crystal & symmetry & case & functional & remark & result \\
\hline
antiferrodistortive SrTiO3 & - & Ti-site Co, charge 0, spin 1/2, about C1 symmetry, nucleus: O with 1 Ti at 1.92 Å, 1 Co at 1.94 Å and 4 Sr at 2.67 to 2.78 Å, 1.94 Å from the atom with the most spin & DD-PBE0 on HSE06 geometries & some of the distortion may be the host's own & isotropic hyperfine parameter a for ¹⁷O -2.19 MHz; ¹⁷O dipolar hyperfine coupling T (A∥ = a_iso + 2T) -4.54 MHz; ¹⁷O nuclear quadrupole coupling e²Qq/h -4.79 MHz; integrated spin magnetization in the atom's Voronoi volume 0.010 electrons \\
ferroelectric orthorhombic HfO2 & - & complex of Hf-site Y and Hf-site Zr, charge 0, spin 1/2, about C1 symmetry, nucleus: O with 3 Hf at 2.05 to 2.15 Å, 2.7 Å from the atom with the most spin & r²SCAN on HSE06 geometries & the electron may be partly the host's own; in a test radical the isotropic part was over 25% off the all-electron value & isotropic hyperfine parameter a for ¹⁷O -8.46 MHz; ¹⁷O dipolar hyperfine coupling T (A∥ = a_iso + 2T) -9.20 MHz \\
β-Ga2O3 & - & complex of Ga-site In and Ga-site Li, charge -1, spin 1/2, on the Ga site with 4 O at a mean 1.84 Å and the Ga site with 6 O at a mean 2.00 Å, about C1 symmetry, nucleus: O with 1 Ga at 1.98 Å, 1 Li at 2.00 Å and 1 In at 2.17 Å, with the most spin & HSE06 & - & isotropic hyperfine parameter a for ¹⁷O -45.1 MHz; ¹⁷O dipolar hyperfine coupling T (A∥ = a_iso + 2T) -132 MHz; ¹⁷O nuclear quadrupole coupling e²Qq/h -14.4 MHz; η_EFG 0.17; integrated spin magnetization in the atom's Voronoi volume 0.899 electrons; s-projected spin magnetization within the atom's PAW sphere 0.012 electrons \\
α-Al2O3 & R-3c & complex of Al-site Ga and Al-site La, charge +2, spin 1, about C1 symmetry, nucleus: O with 3 Al at 1.87 to 1.99 Å, with the most spin & HSE06 & - & isotropic hyperfine parameter a for ¹⁷O -25.6 MHz; ¹⁷O dipolar hyperfine coupling T (A∥ = a_iso + 2T) -50.1 MHz; ¹⁷O nuclear quadrupole coupling e²Qq/h -10.1 MHz; η_EFG 0.28; integrated spin magnetization in the atom's Voronoi volume 0.616 electrons; s-projected spin magnetization within the atom's PAW sphere 0.011 electrons \\
MgO & Fm-3m & Ni on Mg's site, charge 0, spin 1, about Oh symmetry, nucleus: O with 5 Mg at 2.10 Å and 1 Ni at 2.11 Å, 2.11 Å from the atom with the most spin, mean of 6 alike & r²SCAN on HSE06 geometries & in a test radical the isotropic part was over 25% off the all-electron value & isotropic hyperfine parameter a for ¹⁷O -19.9 MHz; ¹⁷O dipolar hyperfine coupling T (A∥ = a_iso + 2T) -5.51 MHz \\
HfZrO4 & Pc & Hf-site Mn, polar orthorhombic phase, Hf and Zr in alternate (001) planes, charge +1, spin 2, about C1 symmetry, nucleus: O with 2 Hf at 2.01 to 2.23 Å and 1 Zr at 2.16 Å, 4.01 Å from the atom with the most spin & DD-PBE0 on HSE06 geometries & a state with opposed spins is lower; the ground state is unsure & isotropic hyperfine parameter a for ¹⁷O -2.25 MHz; ¹⁷O dipolar hyperfine coupling T (A∥ = a_iso + 2T) -2.38 MHz; ¹⁷O nuclear quadrupole coupling e²Qq/h 1.70 MHz; integrated spin magnetization in the atom's Voronoi volume 0.051 electrons \\
zircon-type ZrSiO4 & - & complex of Zr-site La and Zr-site La, charge -1, spin 1/2, about Cs symmetry, nucleus: O with 1 Si at 1.60 Å and 2 La at 2.32 to 2.38 Å, 2.9 Å from the atom with the most spin & HSE06 & - & isotropic hyperfine parameter a for ¹⁷O -11.5 MHz; ¹⁷O dipolar hyperfine coupling T (A∥ = a_iso + 2T) -19.6 MHz; ¹⁷O nuclear quadrupole coupling e²Qq/h 2.52 MHz; η_EFG 0.60; integrated spin magnetization in the atom's Voronoi volume 0.118 electrons; s-projected spin magnetization within the atom's PAW sphere 0.002 electrons \\
tetragonal GeO2 & - & complex of Ge-site As and H in an interstitial position, charge +1, spin 1/2, about C1 symmetry, nucleus: O with 2 Ge at 1.86 to 1.93 Å and 1 As at 1.91 Å, 1.91 Å from the atom with the most spin & HSE06 & this charge is never the stable one & isotropic hyperfine parameter a for ¹⁷O -98.0 MHz; ¹⁷O dipolar hyperfine coupling T (A∥ = a_iso + 2T) -18.2 MHz; ¹⁷O nuclear quadrupole coupling e²Qq/h 8.40 MHz; η_EFG 0.12; integrated spin magnetization in the atom's Voronoi volume 0.109 electrons; s-projected spin magnetization within the atom's PAW sphere 0.011 electrons \\
wurtzite ZnO & P63mc & complex of O-site N and Zn-site Na, charge +2, spin 1, about C1 symmetry, nucleus: O with 4 Zn at 1.92 to 1.98 Å, 2.96 Å from the atom with the most spin & HSE06 & - & isotropic hyperfine parameter a for ¹⁷O -3.13 MHz; ¹⁷O dipolar hyperfine coupling T (A∥ = a_iso + 2T) -1.52 MHz; ¹⁷O nuclear quadrupole coupling e²Qq/h -0.81 MHz; η_EFG 0.85; integrated spin magnetization in the atom's Voronoi volume 0.016 electrons; s-projected spin magnetization within the atom's PAW sphere 0.001 electrons \\
monoclinic ZrO2 & P21/c & Zr-site Ru, charge +1, spin 3/2, about C1 symmetry, nucleus: O with 1 Ru at 1.87 Å and 2 Zr at 2.15 to 2.23 Å, 1.87 Å from the atom with the most spin & r²SCAN on HSE06 geometries & in a test radical the isotropic part was over 25% off the all-electron value & isotropic hyperfine parameter a for ¹⁷O -10.0 MHz; ¹⁷O dipolar hyperfine coupling T (A∥ = a_iso + 2T) 6.29 MHz \\
hexagonal La2O3 & P-3m1 & complex of La-site Y and La-site Y, charge +1, spin 1/2, about Cs symmetry, nucleus: O with 1 O at 2.36 Å, 2 Y at 2.56 Å and 4 La at 2.64 to 3.08 Å, with the most spin & HSE06 & - & isotropic hyperfine parameter a for ¹⁷O -55.8 MHz; ¹⁷O dipolar hyperfine coupling T (A∥ = a_iso + 2T) -92.5 MHz; ¹⁷O nuclear quadrupole coupling e²Qq/h -10.8 MHz; η_EFG 0.19; integrated spin magnetization in the atom's Voronoi volume 0.619 electrons; s-projected spin magnetization within the atom's PAW sphere 0.011 electrons \\
cubic Y2O3 & - & complex of Y-site Al and Y-site Ge, charge 0, spin 1/2, on the Y site with 6 O at a mean 2.28 Å and the Y site with 6 O at a mean 2.28 Å, about C1 symmetry, nucleus: O with 1 Ge at 1.82 Å and 2 Y at 2.25 to 2.32 Å, 1.82 Å from the atom with the most spin & PBEsol on HSE06 geometries & this charge is never the stable one & isotropic hyperfine parameter a for ¹⁷O -41.3 MHz; ¹⁷O dipolar hyperfine coupling T (A∥ = a_iso + 2T) -13.7 MHz; ¹⁷O nuclear quadrupole coupling e²Qq/h -5.05 MHz; integrated spin magnetization in the atom's Voronoi volume 0.090 electrons \\
Si2N2O & Cmc21 & complex of N-site C and Si-site P, charge -1, spin 1/2, about C1 symmetry, nucleus: O with 1 Si at 1.63 Å and 1 P at 1.74 Å, 1.74 Å from the atom with the most spin & DD-PBE0 on HSE06 geometries & this charge is never the stable one & isotropic hyperfine parameter a for ¹⁷O -124 MHz; ¹⁷O dipolar hyperfine coupling T (A∥ = a_iso + 2T) -25.8 MHz; ¹⁷O nuclear quadrupole coupling e²Qq/h -5.36 MHz; integrated spin magnetization in the atom's Voronoi volume 0.167 electrons \\
alpha-quartz SiO2 & - & complex of Si-site Zr and F in an interstitial position, charge 0, spin 1/2, about C1 symmetry, nucleus: O with 1 Si at 1.67 Å and 1 Zr at 2.16 Å, with the most spin & r²SCAN on HSE06 geometries & in a test radical the isotropic part was over 25% off the all-electron value & isotropic hyperfine parameter a for ¹⁷O -85.4 MHz; ¹⁷O dipolar hyperfine coupling T (A∥ = a_iso + 2T) -114 MHz \\
InGaZnO4 & P2/m & O-site vacancy, Ga and Zn ordered in rows, charge +1, spin 1/2, on the O site with 3 In and 1 Zn at a mean 2.12 Å, about Cs symmetry, nucleus: O with 1 Zn at 2.03 Å and 3 In at 2.13 to 2.19 Å, 3.94 Å from the atom with the most spin & r²SCAN on HSE06 geometries & this charge is never the stable one; in a test radical the isotropic part was over 25% off the all-electron value & isotropic hyperfine parameter a for ¹⁷O -66.9 MHz; ¹⁷O dipolar hyperfine coupling T (A∥ = a_iso + 2T) -9.75 MHz \\
cubic In2O3 & - & In-site Ag, charge -1, spin 1/2, on the In site with 6 O at a mean 2.19 Å, about C2 symmetry, nucleus: O with 1 Ag at 2.12 Å and 3 In at 2.15 to 2.20 Å, 2.12 Å from the atom with the most spin, mean of 2 alike & DD-PBE0 on HSE06 geometries & - & isotropic hyperfine parameter a for ¹⁷O -60.5 MHz; ¹⁷O dipolar hyperfine coupling T (A∥ = a_iso + 2T) -22.8 MHz; integrated spin magnetization in the atom's Voronoi volume 0.135 electrons \\
HfSiO4 & I41/amd & complex of Si-site B and antisite Si on the Hf sublattice, charge -2, spin 1/2, about Cs symmetry, nucleus: O with 1 Si at 1.60 Å and 1 Hf at 2.17 Å, 2.28 Å from the atom with the most spin & PBEsol on HSE06 geometries & - & isotropic hyperfine parameter a for ¹⁷O -111 MHz; ¹⁷O dipolar hyperfine coupling T (A∥ = a_iso + 2T) -8.04 MHz; ¹⁷O nuclear quadrupole coupling e²Qq/h 2.72 MHz; integrated spin magnetization in the atom's Voronoi volume 0.071 electrons \\
rutile (TiO2) & - & Ti-site Tc, charge +2, spin 1/2, about C2 symmetry, nucleus: O with 3 Ti at 1.87 to 2.00 Å, 4.6 Å from the atom with the most spin, mean of 4 alike & DD-PBE0 on HSE06 geometries & - & isotropic hyperfine parameter a for ¹⁷O -0.98 MHz; ¹⁷O dipolar hyperfine coupling T (A∥ = a_iso + 2T) -0.43 MHz; ¹⁷O nuclear quadrupole coupling e²Qq/h 1.46 MHz; integrated spin magnetization in the atom's Voronoi volume 0.002 electrons \\